Simulation summary

r2SCAN with HSE06 band edges + a polaron self-interaction correction run on GaAl3P4 (space group P-43m), Li on Ga's site, an ordered alloy, in the growth that favours it most, with chemical potentials relative to the elements of -1.19 eV for Li and -0.94 eV for Ga (remark: not converged with the cell's size; not checked against measurements) finished: formation energy with Fermi level at valence band top (charge -1) = 3.24 eV
r2SCAN with HSE06 band edges run on zincblende aluminum phosphide, substitutional iridium on the aluminum site (Ir_Al), in the growth that favours it most, with chemical potentials relative to the elements of -1.21 eV for Ir and -0.86 eV for Al (remark: not checked against measurements) finished: formation energy with Fermi level at valence band top (charge +2) = 1.52 eV, formation energy with Fermi level at valence band top (charge +1) = 1.99 eV, formation energy with Fermi level at valence band top (charge 0) = 3.13 eV, formation energy with Fermi level at valence band top (charge -1) = 4.77 eV, formation energy with Fermi level at valence band top (charge -2) = 7.25 eV, formation energy with Fermi level in mid gap = 3.13 eV
r2SCAN+rVV10 with HSE06 band edges run on Al4Sb3As (space group P-43m), Co on Al's site, an ordered alloy, in the growth that favours it most, with chemical potentials relative to the elements of -0.6 eV for Co and -0.47 eV for Al (remark: not converged with the cell's size; not checked against measurements) finished: formation energy with Fermi level at valence band top (charge 0) = 2.28 eV
r2SCAN with HSE06 band edges run on Al7BN8 (space group Cm), zinc interstitial (Zn_i), an ordered alloy, in the growth that favours it most, with chemical potentials relative to the elements of 0 eV for Zn (remark: a lower state may be missing; the guest may have taken a host atom's site; not checked against measurements) finished: formation energy with Fermi level at valence band top (charge 0) = 4.39 eV
r2SCAN with HSE06 band edges run on cubic zinc sulfide, substitutional nickel on the zinc site (Ni_Zn), in the growth that favours it most, with chemical potentials relative to the elements of -0.14 eV for Ni and -1.1 eV for Zn (remark: not checked against measurements) finished: formation energy with Fermi level at valence band top (charge +1) = -0.02 eV, formation energy with Fermi level at valence band top (charge 0) = 0.46 eV, formation energy with Fermi level at valence band top (charge -1) = 2.73 eV, formation energy with Fermi level at valence band top (charge -2) = 6.50 eV, formation energy with Fermi level in mid gap = 0.46 eV
HSE06 run on Si2CN4 (space group Aea2), Pd on Si's site, with the pure elements as reservoirs (remark: a hybrid suits this metal reservoir poorly; not checked against measurements) finished: formation energy with Fermi level at valence band top (charge -3) = 17.54 eV, formation energy with Fermi level at valence band top (charge -4) = 23.30 eV
r2SCAN+rVV10 with HSE06 band edges + a hydrogenic model with r2SCAN's band mass run on cadmoselite (cadmium selenide), substitutional iodine on the selenium site (I_Se), in the growth that favours it most, with chemical potentials relative to the elements of -1.06 eV for I and -1.45 eV for Se (remark: not converged with the cell's size; not checked against measurements) finished: formation energy with Fermi level at valence band top (charge 0) = 0.45 eV
r2SCAN+rVV10 with HSE06 band edges run on Ge4SeS3 (space group P-1), substitutional nitrogen on the sulfur site (N_S), an ordered alloy, on the 2i site with 3 Ge neighbours at a mean 2.44 Å, in the growth that favours it most, with chemical potentials relative to the elements of -1.03 eV for N and -0.6 eV for S (remark: the defect may not keep this charge in a larger cell; not checked against measurements) finished: formation energy with Fermi level at valence band top (charge +1) = 2.62 eV
r2SCAN with HSE06 band edges run on Zn4SeS3 (space group P-43m), interstitial As, an ordered alloy, in the growth that favours it most, with chemical potentials relative to the elements of 0 eV for As (remark: a lower state may be missing; an unsure finite-size correction; not checked against measurements) finished: formation energy with Fermi level at valence band top (charge +4) = 2.01 eV
r2SCAN with HSE06 band edges run on CuAu-ordered GaAlAs2 (space group P-4m2), substitutional rhodium on the aluminum site (Rh_Al), an ordered alloy, in the growth that favours it most, with chemical potentials relative to the elements of -1.3 eV for Rh and -1.03 eV for Al (remark: not checked against measurements) finished: formation energy with Fermi level at valence band top (charge +2) = 1.82 eV, formation energy with Fermi level at valence band top (charge +1) = 2.07 eV, formation energy with Fermi level at valence band top (charge 0) = 2.64 eV, formation energy with Fermi level at valence band top (charge -1) = 3.61 eV, formation energy with Fermi level at valence band top (charge -2) = 5.40 eV, formation energy with Fermi level in mid gap = 2.64 eV
r2SCAN with HSE06 band edges run on tetragonal barium titanate, substitutional gold on the barium site (Au_Ba), in the growth that favours it most, with chemical potentials relative to the elements of 0 eV for Au and -5.78 eV for Ba (remark: the perfect host is probably unstable at 0 K; not checked against measurements) finished: formation energy with Fermi level at valence band top (charge +1) = 0.83 eV, formation energy with Fermi level at valence band top (charge 0) = 3.03 eV, formation energy with Fermi level at valence band top (charge -1) = 4.36 eV, formation energy with Fermi level in mid gap = 2.48 eV
r2SCAN+rVV10 with HSE06 band edges + a hydrogenic model with r2SCAN's band mass run on Ge4Se3S (space group P-1), substitutional yttrium on the germanium site (Y_Ge), an ordered alloy, on the 2i site with 1 S + 2 Se neighbours at a mean 2.53 Å, in the growth that favours it most, with chemical potentials relative to the elements of -5.18 eV for Y and 0 eV for Ge (remark: not converged with the cell's size; not checked against measurements) finished: formation energy with Fermi level at valence band top (charge 0) = 2.04 eV
r2SCAN+rVV10 with HSE06 band edges + a hydrogenic model with r2SCAN's band mass run on 3R-MoS2 (space group R3m), Sc on Mo's site, in the growth that favours it most, with chemical potentials relative to the elements of -5.54 eV for Sc and -2.97 eV for Mo (remark: not checked against measurements) finished: formation energy with Fermi level at valence band top (charge 0) = 2.86 eV
r2SCAN with HSE06 band edges run on InAl3P4 (space group P-43m), Cu on In's site, an ordered alloy, in the growth that favours it most, with chemical potentials relative to the elements of -0.08 eV for Cu and -0.54 eV for In (remark: not checked against measurements) finished: formation energy with Fermi level at valence band top (charge +1) = 1.66 eV, formation energy with Fermi level at valence band top (charge 0) = 1.86 eV, formation energy with Fermi level at valence band top (charge -1) = 2.68 eV, formation energy with Fermi level at valence band top (charge -2) = 4.01 eV, formation energy with Fermi level in mid gap = 1.48 eV
r2SCAN with HSE06 band edges run on magnesium aluminate spinel, substitutional ruthenium on the aluminum site (Ru_Al), in the growth that favours it most, with chemical potentials relative to the elements of 0 eV for Ru and -5.72 eV for Al (remark: not checked against measurements) finished: formation energy with Fermi level at valence band top (charge +2) = -3.81 eV, formation energy with Fermi level at valence band top (charge +1) = -2.23 eV, formation energy with Fermi level at valence band top (charge 0) = 0.79 eV, formation energy with Fermi level at valence band top (charge -1) = 5.31 eV, formation energy with Fermi level at valence band top (charge -2) = 12.72 eV, formation energy with Fermi level in mid gap = 0.79 eV
HSE06 run on cubic La2O3 (space group Ia-3), interstitial F, with the pure elements as reservoirs (remark: a lower state may be missing; the guest may have taken a host atom's site; not checked against measurements) finished: formation energy with Fermi level at valence band top (charge +1) = -3.85 eV
r2SCAN+rVV10 with HSE06 band edges + a hydrogenic model with r2SCAN's band mass run on rhombohedral bismuth telluride (space group R-3m), substitutional magnesium on the bismuth site (Mg_Bi), in the growth that favours it most, with chemical potentials relative to the elements of -1.96 eV for Mg and -0.54 eV for Bi (remark: not checked against measurements) finished: formation energy with Fermi level at valence band top (charge 0) = 0.66 eV
r2SCAN with HSE06 band edges run on ZrSiO4 (space group I41/amd), interstitial Ni, in the growth that favours it most, with chemical potentials relative to the elements of 0 eV for Ni (remark: a lower state may be missing; the defect may not keep this charge in a larger cell; an unsure finite-size correction; not checked against measurements) finished: formation energy with Fermi level at valence band top (charge +4) = -4.36 eV
r2SCAN with HSE06 band edges run on Ga3AlP4 (space group P-43m), substitutional cerium on the gallium site (Ce_Ga), an ordered alloy, in the growth that favours it most, with chemical potentials relative to the elements of -3.47 eV for Ce and -0.95 eV for Ga (remark: not checked against measurements) finished: formation energy with Fermi level at valence band top (charge +1) = 2.59 eV, formation energy with Fermi level at valence band top (charge 0) = 3.03 eV, formation energy with Fermi level at valence band top (charge -1) = 5.69 eV, formation energy with Fermi level in mid gap = 3.03 eV
r2SCAN+rVV10 with HSE06 band edges run on 2H-MoTe2 (space group P63/mmc), Ag on Mo's site, in the growth that favours it most, with chemical potentials relative to the elements of -0.12 eV for Ag and -0.92 eV for Mo (remark: not checked against measurements) finished: formation energy with Fermi level at valence band top (charge +1) = 2.48 eV, formation energy with Fermi level at valence band top (charge 0) = 2.94 eV, formation energy with Fermi level at valence band top (charge -1) = 3.65 eV, formation energy with Fermi level at valence band top (charge -2) = 4.70 eV, formation energy with Fermi level in mid gap = 2.94 eV
r2SCAN with HSE06 band edges run on t-hafnium oxide, substitutional silver on the hafnium site (Ag_Hf), in the growth that favours it most, with chemical potentials relative to the elements of 0 eV for Ag and -9.07 eV for Hf (remark: not checked against measurements) finished: formation energy with Fermi level at valence band top (charge +1) = 2.65 eV, formation energy with Fermi level at valence band top (charge 0) = 4.42 eV, formation energy with Fermi level at valence band top (charge -1) = 5.82 eV, formation energy with Fermi level at valence band top (charge -2) = 7.62 eV, formation energy with Fermi level at valence band top (charge -3) = 10.06 eV, formation energy with Fermi level at valence band top (charge -4) = 15.80 eV
r2SCAN with HSE06 band edges run on cubic boron nitride, substitutional platinum on the boron site (Pt_B), in the growth that favours it most, with chemical potentials relative to the elements of 0 eV for Pt and -1.6 eV for B (remark: not converged with the cell's size; not checked against measurements) finished: formation energy with Fermi level at valence band top (charge +1) = 9.75 eV, formation energy with Fermi level at valence band top (charge 0) = 11.72 eV, formation energy with Fermi level at valence band top (charge -1) = 15.53 eV, formation energy with Fermi level at valence band top (charge -2) = 20.45 eV, formation energy with Fermi level in mid gap = 11.72 eV
r2SCAN with HSE06 band edges run on cubic zinc selenide, substitutional strontium on the zinc site (Sr_Zn), in the growth that favours it most, with chemical potentials relative to the elements of -3.01 eV for Sr and 0 eV for Zn (remark: not converged with the cell's size; not checked against measurements) finished: formation energy with Fermi level at valence band top (charge 0) = 2.02 eV, formation energy with Fermi level in mid gap = 2.02 eV
r2SCAN+rVV10 with HSE06 band edges run on GeAsSe (space group Pnna), palladium interstitial (Pd_i), in the growth that favours it most, with chemical potentials relative to the elements of -0.86 eV for Pd (remark: a lower state may be missing; not checked against measurements) finished: formation energy with Fermi level at valence band top (charge +2) = 0.16 eV, formation energy with Fermi level at valence band top (charge +1) = 0.61 eV, formation energy with Fermi level at valence band top (charge 0) = 1.35 eV, formation energy with Fermi level in mid gap = 1.35 eV
r2SCAN+rVV10 with HSE06 band edges run on MgZnSe2 (space group P-4m2), Cu on Zn's site, an ordered alloy, in the growth that favours it most, with chemical potentials relative to the elements of -0.31 eV for Cu and -1.59 eV for Zn (remark: not checked against measurements) finished: formation energy with Fermi level at valence band top (charge +1) = 0.42 eV, formation energy with Fermi level at valence band top (charge 0) = 0.80 eV, formation energy with Fermi level at valence band top (charge -1) = 1.93 eV, formation energy with Fermi level in mid gap = 0.46 eV
r2SCAN with HSE06 band edges run on argutite (germanium dioxide), cobalt interstitial (Co_i), in the growth that favours it most, with chemical potentials relative to the elements of 0 eV for Co (remark: a lower state may be missing; not checked against measurements) finished: formation energy with Fermi level at valence band top (charge +2) = -1.82 eV, formation energy with Fermi level at valence band top (charge +1) = 1.07 eV, formation energy with Fermi level in mid gap = 1.94 eV
r2SCAN+rVV10 with HSE06 band edges run on Mg3CdTe4 (space group P-43m), substitutional tin on the magnesium site (Sn_Mg), an ordered alloy, in the growth that favours it most, with chemical potentials relative to the elements of 0 eV for Sn and -1.49 eV for Mg (remark: not checked against measurements) finished: formation energy with Fermi level at valence band top (charge +2) = -1.11 eV, formation energy with Fermi level at valence band top (charge +1) = -0.25 eV, formation energy with Fermi level at valence band top (charge 0) = 1.08 eV, formation energy with Fermi level at valence band top (charge -1) = 3.99 eV, formation energy with Fermi level at valence band top (charge -2) = 6.84 eV, formation energy with Fermi level in mid gap = 1.08 eV
r2SCAN+rVV10 with HSE06 band edges run on cubic cadmium telluride, substitutional niobium on the cadmium site (Nb_Cd), in the growth that favours it most, with chemical potentials relative to the elements of -0.17 eV for Nb and -0.18 eV for Cd (remark: the defect may not keep this charge in a larger cell; not checked against measurements) finished: formation energy with Fermi level at valence band top (charge +3) = 0.70 eV
r2SCAN+rVV10 with HSE06 band edges run on GaAlSb2 (space group P-4m2), cobalt interstitial (Co_i), an ordered alloy, in the growth that favours it most, with chemical potentials relative to the elements of -0.6 eV for Co (remark: a lower state may be missing; the defect may not keep this charge in a larger cell; not checked against measurements) finished: formation energy with Fermi level at valence band top (charge +2) = 2.40 eV
r2SCAN with HSE06 band edges run on zincblende boron phosphide, argon interstitial (Ar_i), in the growth that favours it most, with chemical potentials relative to the elements of 0 eV for Ar (remark: a lower state may be missing; an unsure finite-size correction; not checked against measurements) finished: formation energy with Fermi level at valence band top (charge +2) = 11.79 eV
HSE06 run on InAl7N8 (space group Cm), substitutional lithium on the aluminum site (Li_Al), an ordered alloy, on the 2a site with 4 N neighbours at a mean 1.91 Å, with the pure elements as reservoirs (remark: not checked against measurements) finished: formation energy with Fermi level at valence band top (charge +3) = 5.41 eV, formation energy with Fermi level at valence band top (charge +2) = 5.69 eV
r2SCAN with HSE06 band edges run on Ga7AlAs8 (space group F-43m), W on Ga's site, an ordered alloy, on the 4a site with 4 As neighbours at a mean 2.46 Å, in the growth that favours it most, with chemical potentials relative to the elements of 0 eV for W and -0.75 eV for Ga (remark: not converged with the cell's size; not checked against measurements) finished: formation energy with Fermi level at valence band top (charge +2) = 2.11 eV